gas-phase dissociation GeMe2(NH2)2⁺ → GeMe2(NH2) + NH2⁺ by ωB97M-V//ωB97X-D3(BJ) (remark: not checked against measurements) -> D(0 K) 6.60 eV
gas-phase dissociation InMeF2⁻ → InF2⁻ + CH3 by ωB97M-V//ωB97X-D3(BJ) (remark: not checked against measurements) -> D(0 K) 0.97 eV